DFT results

1. calcium zirconium borate (CaZr(BO₃)₂) in R3̄: r²SCAN+rVV10 formation enthalpy -3.21 eV atom⁻¹
2. AgReO4 in I41/a: r2SCAN high-frequency dielectric constant 4.28, min. optical phonon freq. 65 cm⁻¹, frequency of the highest optical mode at the Γ point (LO–TO splitting included) 958 cm⁻¹, frequency of Ag vibrating in phase with its periodic images 78 cm⁻¹
3. TaNbTe₂I₂ in Cm, gap: own, wavelength: 1385, thickness: 500: r²SCAN+rVV10 with independent particles and r²SCAN+rVV10's gap, where absorption reaches 1 per μm (remark: by direct transitions alone, 0.05 eV above the indirect gap) photon energy at which the absorption coefficient reaches 1 μm⁻¹ 0.64 eV
4. CdInGaTe4 in I-4: r²SCAN+rVV10 formation enthalpy -0.46 eV atom⁻¹